Simulation summary

formula & case & method & remark & N 1s binding-energy shift excluding final-state screening, vs. the same atom with no defect [eV] & final-state relaxation contribution to the N 1s BE shift vs. the same atom with no defect [eV] \\
\hline
SiO₂/Si₃N₄ interface & N atom (bonded to 3 Si at 1.70 to 1.92 Å; 2.7 Å from the defect's centre; 1.0 Å into the amorphous Si3N4 from the interface) at an O vacancy (charge -1; spin moment 1 μB; 0.4 Å into the amorphous SiO2 from the interface) in a stack & PBEsol ΔSCF on HSE06 geometries & atoms' shifts narrowly missed their lab check; one small model of the interface; the carrier is trapped on other atoms nearby & -1.19 & -0.23 \\